Computed values

FeMn<sub>2</sub>Ge<sub>5</sub> (P-4n2), dilute-limit Si incorporation by DFT (r2SCAN) => heat of solution of Si on Ge's site -0.29 eV, heat of solution of Si on Ge's site at saturation 0.29 eV, change of volume by one atom of Si on Ge's site -5.5 Å³